{"formula": "clean tungsten (110) surface", "case": "MoCl5 adsorbed on a full inhibitor layer of butyltrihydroxysilane (bound by Si(nBu)(OH)3 → SiC4H11O3* + ½ H2; 5.4 per nm²), 1.48 nm² slab cell, gas phase at 10 Pa", "xc": "transition-state theory on rev-vdW-DF2//r2SCAN+rVV10", "remark": "not checked against measurements; each molecule is taken to wait as the bound ion; the adsorbed precursor is ionized, so this holds only at about one per cell; with estimated vibrations", "log10 of the fractional coverage of physisorbed or chemisorbed intact molecules in equilibrium with the gas at 400 °C, not counting reactions": -2.0}
{"formula": "β-Si₃N₄(0001) surface terminated with 6.0 OH nm⁻² and 6.0 NH nm⁻²", "case": "tricarbonyl(trimethylenemethane)ruthenium adsorbed on a full inhibitor layer of (dimethylamino)trimethylsilane (bound by SiMe3(NMe2) + H* → SiC3H9* + C2H7N; 2.0 per nm²), less one molecule per cell,, 1.50 nm² slab cell, gas phase at 10 Pa", "xc": "transition-state theory on HSE06-D3(BJ)//r2SCAN+rVV10", "remark": "not checked against measurements; the slab has a lower form; with estimated vibrations", "log10 of the fractional coverage of physisorbed or chemisorbed intact molecules in equilibrium with the gas at 250 °C, not counting reactions": -7.4}
{"formula": "amorphous SiO₂ with 4.1 OH per 100 Å² of surface", "case": "MoO2Cl2 adsorbed on a full inhibitor layer of butanoic acid (bound by nPrCOOH + OH* → C4H7O2* + H2O; 3.4 per nm²), less one molecule per cell,, 1.45 nm² slab cell, gas phase at 10 Pa", "xc": "transition-state theory on rev-vdW-DF2//r2SCAN+rVV10", "remark": "not checked against measurements; one patch of a glass that a learned potential made; the slab has a lower form; with estimated vibrations", "log10 of the fractional coverage of physisorbed or chemisorbed intact molecules in equilibrium with the gas at 400 °C, not counting reactions": -9.1}
{"formula": "clean ruthenium (0001) surface", "case": "bis(acetylacetonato)dicarbonylruthenium adsorbed on a full inhibitor layer of aniline (bound by aniline → C6H6N* + ½ H2; 1.9 per nm²), 1.57 nm² slab cell, gas phase at 10 Pa", "xc": "transition-state theory on optB88-vdW//r2SCAN+rVV10", "remark": "not checked against measurements; with estimated vibrations", "log10 of the fractional coverage of physisorbed or chemisorbed intact molecules in equilibrium with the gas at 250 °C, not counting reactions": 0.0}
{"formula": "pristine (100) surface of TiN", "case": "tricarbonyl(trimethylenemethane)ruthenium adsorbed on a full inhibitor layer of acetylacetone (enol) (bound by Hacac → C5H7O2* + ½ H2; 3.4 per nm²), less one molecule per cell,, 1.78 nm² slab cell, gas phase at 10 Pa", "xc": "transition-state theory on rev-vdW-DF2//r2SCAN+rVV10", "remark": "not checked against measurements; its electronic state is in doubt; with estimated vibrations", "log10 of the fractional coverage of physisorbed or chemisorbed intact molecules in equilibrium with the gas at 250 °C, not counting reactions": -11.4}
{"formula": "amorphous HfO₂ with 6.7 OH per 100 Å² of surface", "case": "tetrakis(tert-butoxo)hafnium adsorbed on a full inhibitor layer of trimethoxy(propyl)silane (bound by Si(nPr)(OMe)3 + H* → SiC5H13O2* + CH4O; 2.5 per nm²), less one molecule per cell,, 1.19 nm² slab cell, gas phase at 10 Pa", "xc": "transition-state theory on HSE06-D3(BJ)//r2SCAN+rVV10", "remark": "not checked against measurements; crowded by its periodic images; one patch of a glass that a learned potential made; with estimated vibrations", "log10 of the fractional coverage of physisorbed or chemisorbed intact molecules in equilibrium with the gas at 250 °C, not counting reactions": -6.2}
{"formula": "bare Mo(110)", "case": "MoO2Br2 adsorbed on a full inhibitor layer of acetylacetone (enol) (bound by Hacac → C5H7O2* + ½ H2; 3.3 per nm²), 1.54 nm² cell, gas at 10 Pa", "xc": "transition-state theory on r2SCAN+rVV10", "remark": "not checked against measurements; it binds more strongly between the inhibitors; rates may be too high at low temperature; the adsorbed precursor is ionized, so this holds only at about one per cell; with estimated vibrations", "log10 of the fractional coverage of physisorbed or chemisorbed intact molecules in equilibrium with the gas at 400 °C, not counting reactions": -7.6}
{"formula": "amorphous Al2O3 with 7.2 OH per nm²", "case": "(diethylamino)trimethylsilane adsorbed, 1.11 nm² cell, gas at 10 Pa", "xc": "transition-state theory on ωB97M-V//r2SCAN+rVV10", "remark": "not checked against measurements; one patch of a glass that a learned potential made; the slab has a lower form", "log10 of the fractional coverage of physisorbed or chemisorbed intact molecules in equilibrium with the gas at 250 °C, not counting reactions": -4.8}